Computed values

| Crystal | System | Method | Remark | Result |
|---|---|---|---|---|
| w-Al₀.₆₇Sc₀.₃₃N(0001) capacitor (Mo(110) electrodes, shorted, V = 0) | 8 cation planes thick, ordered alloy with zigzag chains of the rarer cation, bcc Mo strained to fit the film, abrupt single-domain model, with Al in place of the metal of the electrode's first plane at its top interface, polarized toward the top interface | TASK on r²SCAN+rVV10 geometries | not checked against measurements; an electrode reconstructed | change in the top-interface n-type Schottky barrier height relative to the unmodified interface -0.01 eV |
| γ-polytype InSe (R3m) where Cl occupies 3.12% of the Se sites, dopant density 5.3 × 10²⁰ cm⁻³ | bulk layered crystal, charge-neutral dopants in a periodic supercell, site adjacent to 3 In (upper half of its layer in z), lattice of the undoped host from r2SCAN+rVV10, spin-orbit omitted | LAK on r²SCAN+rVV10 geometries | not checked against measurements | shift of the valence band maximum on doping, referenced to the host atomic cores -0.055 eV; VBM spectral weight 97 %; Cl contribution to the valence band maximum 0.5 %; host-core-aligned shift of the conduction band minimum (CBM) with doping -0.098 eV; remaining spectral weight at the bottom of the conduction band 96 %; proportion of the CBM wavefunction residing on Cl 1.7 % |
| bilayer of α-In2Se3-type Al2Te3 (fourfold side down) in AbBcA CbBaC stacking | stacking written from the bottom layer up, anion sites capitalized | rev-vdW-DF2 | not checked against measurements; rough, as the gap is nearly or fully closed | potential step (top vacuum minus bottom vacuum) -2070.3 mV; interlayer shear mode of rigid layers 12.2 cm-1; LB mode frequency (rigid-layer approximation) 21.1 cm-1 |
| GaN:Zr (P6₃mc) with [Zr] = 6.1×10²⁰ cm⁻³ (1.39% of Ga sites) | periodic neutral impurities, r2SCAN lattice of the undoped host, spin-orbit coupling neglected | LAK on r²SCAN geometries | not checked against measurements | εF − εc for rigid undoped-host bands at matched electron concentration 0.929 eV; DOS at the Fermi level in the rigid-band approximation (undoped host, same electron density) 1.3e+21 per eV per cm³ |